{"formula": "Mg_5/SiO2(101) (α-cristobalite, 2.4 OSiMe3 nm⁻², 2.4 OH nm⁻²)", "case": "most favorable adsorption geometry found, cluster unreacted with the surface", "xc": "rev-vdW-DF2", "remark": "the same calculation in r2SCAN+rVV10 missed its lab check; an atom lies within the surface; may include a change of the surface itself; includes the cost of raising sunken adatoms to the surface; includes a change of depth between the clusters; rests on an intact structure that is metastable against reacting with the surface", "detachment energy of one atom to an isolated adatom [eV]": 0.35}
{"formula": "antipolar ZrO2 (orthorhombic, Pbca, No. 61) with site occupancies of 3.12% La (cation) and 1.56% Cl (anion)", "case": "fully relaxed Zr31LaO63Cl supercell, one special quasi-random structure", "xc": "r²SCAN+rVV10", "CN_eff(La)": 7.0, "average length of bonds to La [Å]": 2.408, "CN_eff(Zr)": 6.7, "average length of bonds to Zr [Å]": 2.153, "CN_eff(O)": 3.4, "average length of bonds to O [Å]": 2.153}
{"formula": "Ge(110) surface with each topmost Ge atom bonded to one H atom", "case": "etch step (*Ge)(*GeH)2Ge(NH2) + HCl(g) → (*Ge)(*GeH)GeCl(NH2) + *GeH2 (HCl breaking the Ge-Ge chain bond), A_cell = 1.36 nm²", "xc": "r²SCAN+rVV10", "remark": "this method missed its lab check on barriers; a higher saddle may lie on the way; a proton is already shared or passed in the adsorbed state", "energy barrier from the adsorbed reactants to the transition state [eV]": 2.01}
{"formula": "otherwise clean Si(001)-2×1 with an in-plane strain of +3.0%", "case": "reaction SiH2Cl* → SiH2* + Cl* (decomposition of an adsorbed fragment; the group's Cl moves to a surface Si atom that is three or more bonds from its site, and its Si atom bonds to a surface Si atom that is two bonds from its site) at the two atoms of one dimer (Si-SiH2Cl and Si-Cl), in-plane supercell area 2.51 nm²", "xc": "RPBE//r²SCAN+rVV10", "remark": "r2SCAN+rVV10 missed its lab check on barriers; a bare dimer is flat rather than buckled in some state; on this stretched face a flat dimer may be lower; the path was followed in a higher electronic state; the reference surface relaxed to a lower form", "ΔE‡ [eV]": 0.87}
{"formula": "a bilayer of PtSSe (Se-Pt-S from the bottom) on H-MoTe2 with its upper layer shifted 1/6 of the cell's long diagonal from AbA AcB stacking", "case": "sites lettered from the bottom, anions in capitals, strained to a common lattice, AbA BaC is at 1/3", "xc": "r²SCAN+rVV10", "remark": "not checked against measurements", "relative energy with respect to AbA BaC stacking [meV per unit cell]": 53.78, "distance from the top atomic plane of the lower layer to the bottom atomic plane of the upper layer [Å]": 3.750, "electrostatic potential difference (vacuum above minus vacuum below) [mV]": -809.1}
{"formula": "pristine AlN (10-10) facet", "case": "C atom (in C6O5W; bonded to O and W, and to N of the surface) of reacted W(CO)6 (split into C6O5W (on Al and N) and O (on Al)), at a coverage of 1.08/nm²", "xc": "r²SCAN on r²SCAN+rVV10 geometries", "remark": "other products may be lower; less sure, as electrons probably drifted into a level that the hole pulls down", "Bader charge of C with the core hole (hole charge included) [e]": 0.09, "adsorbate Bader electron gain in the core-hole state (overstates charge transfer)": 0.85}
{"formula": "gaseous La(NCO)3", "case": "name: tris(isocyanato)lanthanum", "xc": "binary-encounter-Bethe (BEB) theory on G0W0 levels//ωB97X-D3(BJ)", "remark": "not checked against measurements", "Maxwell-averaged electron ionisation rate coefficient ⟨σv⟩ at Te = 2 eV [m³/s]": 3.3e-16, "Maxwell-averaged electron ionisation rate coefficient ⟨σv⟩ at Te = 3 eV [m³/s]": 3e-15, "Maxwell-averaged electron ionisation rate coefficient ⟨σv⟩ at Te = 5 eV [m³/s]": 2.1e-14, "Maxwell-averaged electron ionisation rate coefficient ⟨σv⟩ at Te = 10 eV [m³/s]": 1.2e-13}
{"formula": "amorphous SiO2 on amorphous InGaZnO4", "case": "In atom (bonded to 5 O at 2.04 to 2.35 Å; 2.5 Å from the defect's centre; 4.5 Å into the amorphous InGaZnO4 from the interface) at C on O's site with added H (charge +5; 5.2 Å into the amorphous InGaZnO4 from the interface) in a stack", "xc": "r²SCAN ΔSCF on HSE06 geometries", "remark": "atoms' shifts narrowly missed their lab check; one small model of the interface; includes a wider rearrangement of the stack; an unsure alignment; atoms move off their sites", "defect-induced shift in the In 3d binding energy of the same atom [eV]": 0.80}
{"formula": "HN(CH3)2_ads → N(CH3)2_ads + H_ads on aluminum-terminated NiAl(100)", "xc": "RPBE//rev-vdW-DF2", "remark": "not checked against measurements", "ΔE of reaction with adsorbates at infinite separation [eV]": -0.45}
{"formula": "Al", "sg": "Fm-3m", "case": "random substitution of aluminum by magnesium, N_defects/N_sites = 25.0/100", "xc": "DFT-PBEsol", "typical nearest-neighbor distance d(Mg–Mg) [Å]": 2.94, "typical interatomic distance from magnesium to the closest aluminum atom [Å]": 2.88, "typical nearest-neighbor distance d(Al–Al) [Å]": 2.84}
{"formula": "H2 adsorbed on Rh(211) precovered with 2.2 hfac per nm²", "case": "1.78 nm² cell, hfac: hexafluoroacetylacetonate", "xc": "optB88-vdW//rev-vdW-DF2", "remark": "the same calculation in rev-vdW-DF2 missed its lab check on clean surfaces; it may split as it lands; the search may have missed a lower arrangement of the layer", "adsorption energy E_ads (negative = bound) [eV]": -0.24}
{"formula": "rock-salt ZrN", "sg": "Fm-3m", "case": "Cu–vacancy pair moving on the Zr sublattice, path: the lowest for long-range travel", "xc": "DFT-PBEsol", "remark": "a rival form or path lies close; not checked against measurements", "diffusion barrier at -1.5% volume change under isotropic (hydrostatic) strain [eV]": 3.181, "diffusion barrier at +1.5% volume change under isotropic (hydrostatic) strain [eV]": 3.075, "migration energy at +2% biaxial strain in the (001) plane for the most favorable orientation [eV]": 2.848, "migration energy at -1% strain under uniaxial stress along [100], most favorable orientation [eV]": 3.106, "migration energy at +1% strain under uniaxial stress along [100], most favorable orientation [eV]": 3.074}
{"formula": "amorphous In-Zn-O with In:Zn = 5:1", "case": "O atom (neighbours Zn at 2.00 Å (which has 4 O), In at 2.11 Å (5 O), In at 2.19 Å (6 O), In at 2.41 Å (5 O); 3.24 Å from the defect) at an O vacancy (charge 0; the missing O was bonded to 3 In; nearest metals In at 1.7 Å, In at 1.8 Å, In at 2.1 Å, In at 3.5 Å and In at 3.8 Å), convolved with a 1 eV broadening function, energies calibrated on the observed peak of ZnO", "xc": "r²SCAN with a full core hole", "remark": "such values missed their lab check; a learned potential made the glass; it may ionize in a larger cell", "O K-edge absorption onset at a cross section of 0.25 Mb [eV]": 531.32, "spectral centroid Ec of the oxygen K-edge absorption in the range 528 to 548 eV [eV]": 538.35, "O K-edge XAS peak position (1st of 4 peaks) [eV]": 533.3, "O K-edge absorption peak energy (2nd of 4 peaks) [eV]": 537.1, "O K-edge photoabsorption peak location (no. 3 of 4) [eV]": 538.9, "energy position of peak 4 of 4 in the O K-edge X-ray absorption near-edge structure [eV]": 546.9}
{"formula": "beta-Ga2O3", "case": "pair made of a Li-for-Ga substitution and a F-for-O substitution (Li_Ga–F_O), -1 charge state, on the oxygen site coordinated by 3 Ga at 1.84 to 1.94 Å and the gallium site coordinated by 4 O at 1.84 to 1.87 Å", "xc": "DFT-r2SCAN", "mean Bader charge on 2 O atoms at 2.3 Å from the defect centre [e]": -1.32, "O Bader charge (one atom, 2.5 Å from the defect center) [e]": -1.32, "mean Bader charge on 2 Ga atoms at 2.7 Å from the defect centre [e]": 2.01, "mean Bader charge on 2 O atoms at 3.1 Å from the defect centre [e]": -1.29, "mean Bader charge on 2 Ga atoms at 3.1 Å from the defect centre [e]": 1.90, "mean Bader charge on 2 O atoms at 3.2 Å from the defect centre [e]": -1.30}
{"formula": "the reactant complex of the gas-phase ligand exchange ReCl5 + SiH(CH3)3 → ReHCl4 + SiCl(CH3)3", "case": "triplet", "xc": "ωB97M-V//ωB97X-D3(BJ) (ωB97X-V for some structures)", "remark": "not checked against measurements; strong spin-orbit coupling is left out", "H_rel (298 K, separated reactants as zero) [kJ/mol]": -44.4}
{"formula": "B on W's site in amorphous W50Si20N30", "case": "mean over sites", "xc": "PBEsol on r²SCAN geometries", "remark": "not checked against measurements; a learned potential made the glass; some hops don't start from their lowest state; some hops differ from the host atom's; only 2 sites gave a value; sites were chosen for an easy hop of the host's atom", "binding energy with an adjacent tungsten vacancy, positive when binding is favorable [eV]": -0.11, "vacancy-hop activation energy relative to W self-diffusion (migration barrier difference minus binding energy) [eV]": 0.23}
{"formula": "gas-phase reaction of the acetylacetonate complex Ir(acac)(CO)2 with PH3 to form Ir(PH2)(CO)2 and enol acetylacetone", "case": "Hacac: acetylacetone (enol), acac: acetylacetonate", "xc": "transition-state theory with Eckart tunneling on PBE0-D3(BJ)//ωB97X-D3(BJ)", "remark": "the same calculation in ωB97M-V missed its lab check on rates; in ωB97M-V at 300 °C it's limited by the products' separation, so only an upper bound", "base-10 logarithm of the limiting high-pressure rate constant k∞ in cm³ molecule⁻¹ s⁻¹ at 100 °C": -24.9, "base-10 logarithm of the limiting high-pressure rate constant k∞ in cm³ molecule⁻¹ s⁻¹ at 200 °C": -21.1, "base-10 logarithm of the limiting high-pressure rate constant k∞ in cm³ molecule⁻¹ s⁻¹ at 300 °C": -18.6, "base-10 logarithm of the limiting high-pressure rate constant k∞ in cm³ molecule⁻¹ s⁻¹ at 400 °C": -16.9}
{"formula": "hafnon (HfSiO4)", "case": "pair made of an Y-for-Hf substitution and a B-for-Si substitution (Y_Hf–B_Si), charge -1, spin 1/2, about Cs symmetry, nucleus: Hf with 8 O at 2.06 to 2.45 Å, 2.2 Å from the atom with the most spin", "xc": "DFT-HSE06", "∫(ρ↑ − ρ↓) dV over the atom's Voronoi cell [electrons]": -0.007, "s contribution to the site's PAW-sphere spin magnetisation [electrons]": -0.001, "d-orbital spin population in the atom's PAW sphere [electrons]": -0.006}
{"formula": "Ni2Si", "sg": "Pnma", "case": "bound He–vacancy pair, with the vacancy on the Ni site,, energetically preferred site on the nickel sublattice, helium adjacent to 5 Si and 8 Ni", "xc": "r²SCAN+rVV10 on rescaled r²SCAN geometries", "remark": "not checked against measurements; includes the vacancy's move to another kind of site", "interstitial He–vacancy binding energy without zero-point correction (positive = attractive) [eV]": 2.99, "Eb(He–vacancy) for interstitial He (positive = bound, incl. r²SCAN ZPE) [eV]": 3.01}
{"formula": "wurtzite ZnO (0001) slab model (space group P63mc, 6 cation layers, no substrate)", "case": "2×2 slab, Cl⁻ on the positive side and H⁺ on the negative side, each at a coverage of 3 per 36 Å²", "xc": "r²SCAN+rVV10", "remark": "not checked against measurements", "polar displacement in the middle of the film as a fraction of the bulk value, along the bulk displacement direction [%]": 115, "size of the in-plane polar shift between the cation and anion sublattices in the middle of the film [Å]": 0.000, "mid-slab polar offset of cations from anions in the direction of the positive surface [Å]": 0.716}
{"formula": "hydrolytic Si–Si scission of SiF3-Si(SiH3)(GeH3)2, a cluster model for SiGe, in water", "case": "+3 explicit H2O, pure H2O, associative", "xc": "ωB97M-V/SMD//B3LYP-D4", "remark": "this method missed its lab check", "gas-phase electronic contribution to the activation free energy at 25 °C [kJ/mol]": 76.9, "implicit solvation term in ΔG‡ (25 °C) [kJ/mol]": -51.4, "ΔZPVE term in ΔG‡ (25 °C) [kJ/mol]": 2.7, "thermal enthalpy component of the free energy barrier at 25 °C [kJ/mol]": -0.9, "entropic component of the activation free energy (−TΔS, 25 °C) [kJ/mol]": 46.0}
{"formula": "amorphous phase of In-Ga-Zn-O with 1:3:6 cation stoichiometry", "case": "O atom (neighbours Ga at 1.84 Å (which has 4 O), Zn at 1.84 Å (3 O), Ga at 1.87 Å (4 O); 3.2 Å from the defect) at an O vacancy (charge +2; the missing O was bonded to 2 Ga and 1 Zn; nearest metals Ga at 1.8 Å, Zn at 1.9 Å, Ga at 2.7 Å, In at 3.1 Å and Zn at 3.1 Å)", "xc": "LAK ΔSCF on r²SCAN geometries", "remark": "not checked against measurements; a learned potential made the glass; without the cell's charged background, about 0.2 eV higher per unit of positive charge", "O 1s binding energy relative to the average for oxygen in the defect-free film [eV]": 0.78}
{"formula": "a Si vacancy near the interface of nitrided SiO2 on Si(110)", "case": "8.4 Å into the Si from interface 1, at a site bonded to 4 Si", "xc": "DFT-HSE06", "remark": "one site in one model; one charge is only metastable; this method missed its lab check", "ε(+2/+1) − E_VBM, Si [eV]": -0.08, "trap level depth Ec − Et for the +2/+1 transition, relative to Ec of silicon [eV]": 1.20, "E(+2/+1) − EV, with EV of amorphous SiO2 [eV]": 3.40, "Ec − E(+2/+1), amorphous SiO2 [eV]": 4.08}
{"formula": "amorphous phase of In-Ga-Zn-O with 10:1:1 cation stoichiometry", "case": "O atom (bonded to 4 In at 2.14 to 2.29 Å), sample 5, generated by quenching, no defect introduced", "xc": "DFT-r2SCAN", "remark": "such values missed their lab check; a learned potential made the glass; the sign means little, as η is near 1", "¹⁷O quadrupolar coupling constant C_Q [MHz]": -0.97, "EFG asymmetry parameter η": 0.95}
{"formula": "adsorbed N2H4 on Ru(0001) with preadsorbed CH2CHCH2 at 2.9 per nm²", "case": "slab cell with a surface area of 1.02 nm²", "xc": "rev-vdW-DF2", "remark": "this method missed its lab check on clean surfaces", "adsorption energy E_ads (negative = bound) [eV]": -1.14, "ΔE_ads relative to the clean surface (positive = weaker adsorption) [eV]": 0.60}
{"formula": "amorphous phase of In-Ga-Zn-O with 1:2:1 cation stoichiometry", "case": "O atom (bonded to 1 In, 1 Ga and 1 Zn; 2.92 Å from the defect) at an O vacancy holding one H (charge +1; as H on metal; the missing O was bonded to 2 Ga and 1 Zn; nearest metals Ga at 1.7 Å, Zn at 2.2 Å, Ga at 2.9 Å, Ga at 3.0 Å and Zn at 3.3 Å)", "xc": "LAK on r²SCAN geometries", "remark": "such values missed their lab check; a learned potential made the glass; includes a lasting rearrangement of the glass", "¹⁷O quadrupolar coupling constant C_Q [MHz]": 4.72}
{"formula": "gas-phase proton-transfer reaction Si(CH3)4 + CH3CH2OH → Si(CH3)3(OCH2CH3) + CH4", "xc": "PW6B95-D3(BJ)//ωB97X-D3(BJ)", "remark": "the same calculation in ωB97M-V missed its lab check on activation energies", "activation enthalpy at 298 K relative to the separated reactants on the singlet surface [kJ/mol]": 187.6}
{"formula": "additional He atom in a-Ta36Si14N50", "case": "in one cell, at the highest saddle of the easiest endless path, with nearby atoms Si 1.85, N 1.93, N 2.03, Si 2.11, Ta 2.63, Ta 2.69 Å away, without zero-point energy", "xc": "RPBE on rescaled r²SCAN geometries", "remark": "not checked against measurements; for H in metallic glasses such barriers are mostly above the measured ones; a learned potential made the glass", "permeation activation energy per atom relative to He gas [eV]": 2.77}
{"formula": "HfO2", "sg": "Pca21", "case": "pair made of a Zr-for-Hf substitution and a Si-for-Hf substitution (Zr_Hf–Si_Hf), charge -1, C1 symmetry, atom: the defect's Si, with 3 O as neighbours", "xc": "DFT-r2SCAN", "largest principal self-force constant with all other atoms frozen [eV/Å²]": 30.3, "on-site force constant along the intermediate principal axis (all other atoms fixed) [eV/Å²]": 25.1, "lowest eigenvalue of the single-atom Hessian (all other atoms frozen) [eV/Å²]": 18.2}
{"formula": "Ga dangling bond (backed by three N) with Zn in place of the Ga near the interface of Al2SiO5 on GaN(0001)", "case": "0.8 Å from the Al2SiO5/Ga-face GaN(0001) interface (interface 1), on the GaN side", "xc": "DFT-r2SCAN", "remark": "one site in one model; shallow levels aren't counted", "charge state with the lowest formation energy at every Fermi level in the GaN gap [e]": 0.00}
{"formula": "the reaction Al(C2H5)3* → Al(C2H5)2* + C2H5* on Al/Sc-terminated Al3Sc(111) precovered with 5.2 I per nm²", "case": "1.16 nm² cell", "xc": "harmonic transition-state theory on RPBE//rev-vdW-DF2", "remark": "the saddle has no imaginary mode on a rigid slab; may be too fast, as any rise to the separated fragments isn't counted; the reactant is unbound in this method, so this means little", "decadic logarithm of the forward rate coefficient in s⁻¹ at 200 °C": 4.6, "decadic logarithm of the forward rate coefficient in s⁻¹ at 300 °C": 5.8, "decadic logarithm of the forward rate coefficient in s⁻¹ at 400 °C": 6.7}
{"formula": "HfZrO4", "sg": "Pc", "case": "pair made of a Si-for-Hf substitution and a Si-for-Hf substitution (Si_Hf–Si_Hf), polar orthorhombic phase, Hf and Zr in alternate (001) planes, charge +1, spin 1/2, about C1 symmetry, nucleus: O with 1 Si at 1.75 Å and 2 Zr at 2.18 to 2.32 Å, 2.21 Å from the atom with the most spin", "xc": "r²SCAN on HSE06 geometries", "remark": "a lower, rearranged state exists", "¹⁷O quadrupolar coupling constant CQ [MHz]": -2.77, "∫(ρ↑ − ρ↓) dV over the atom's Voronoi cell [electrons]": 0.258}